Calculations on a sheet of Sn2GeSe6 (+0.5% biaxial strain in its plane) with PBEsol+D3(BJ) yield a strain energy per atom of 0.508 meV per atom and a mean in-plane stress (σ_xx + σ_yy)/2 (negative in compression) of 0.450 N/m.
With SevenNet-l3i5 (machine-learned potential), we obtain for wurtzite InP (P63mc) (+2.25% shear strain between [0001] and [1-100]) a strain energy per atom of 1.329 meV per atom and a τ_shear of 0.715 GPa.
With r2SCAN, we obtain for PtZn8 (I4/mmm) ((001) in-plane biaxial strain of +2%) (remark: doubtful) a strain energy per atom of 3.648 meV per atom.
Calculations on Cd2Pb3Sn3S8 (Pmm2) (+0.5% uniaxial strain along [100]) with SevenNet-l3i5 (machine-learned potential) yield a strain energy per atom of 0.093 meV per atom and a longitudinal stress in uniaxial tension (+) or compression (−) of 0.239 GPa.
Calculations on Ta6CrMo5 (Immm) (+3% biaxial strain in (010), no Poisson relaxation) with r2SCAN (remark: doubtful) yield a strain energy per atom of 46.43 meV per atom.
Calculations on NiAs-type barium monoxide ((11-20) in-plane biaxial strain of -0.8%) with WC yield a strain energy per atom of 1.104 meV per atom and a mean in-plane stress σ_∥ (positive = tensile) of -1.083 GPa.
Calculations on NbMoCr2N2 (P4mm) ((001) in-plane biaxial strain of -0.5%) with SevenNet-l3i5 (machine-learned potential) yield a strain energy per atom of 0.692 meV per atom and a mean in-plane stress σ_∥ (positive = tensile) of -1.999 GPa.
Calculations on epsilon-InSe (P-6m2) (+3.6% uniaxial strain along [11-20]) with rev-vdW-DF2 yield a strain energy per atom of 5.433 meV per atom and a longitudinal stress in uniaxial tension (+) or compression (−) of 1.571 GPa.
Calculations on a sheet of CdSn5O6 (isotropic in-plane strain of -0.8%) with r2SCAN yield a strain energy per atom of 1.236 meV per atom and a mean in-plane stress (σ_xx + σ_yy)/2 (negative in compression) of -0.505 N/m.
With GFN1-xTB (tight binding), we obtain for Sn6Ge5Si (P3m1) (-2.4% biaxial strain in the (0001) plane) a strain energy per atom of 8.284 meV per atom and a mean in-plane stress σ_∥ (positive = tensile) of -1.899 GPa.
With LDA, we obtain for MgPbSSe (P-6m2) (+1.6% biaxial strain in (0001), no Poisson relaxation) a strain energy per atom of 4.396 meV per atom and a mean in-plane stress σ_∥ (positive = tensile) of 2.102 GPa.
Calculations on PtZn7 (Fm-3m) (+0.5% biaxial strain in the (110) plane) with WC (remark: doubtful: the k-mesh, or the interpolation on it, may be too coarse) yield a strain energy per atom of 0.288 meV per atom and a mean in-plane stress σ_∥ (positive = tensile) of 0.703 GPa.